First-principles data

According to HSE06, a (110)-oriented Fe3CoNi surface (space group P4mm) (6.9 Å slab) has a net magnetic moment μ of 2.37 Bohr magnetons per atom.
At the PBEsol level, the (110) surface of Ta2WMn (space group P4/mmm) (6.6 Å film) shows a net magnetic moment μ of 0.21 Bohr magnetons per atom.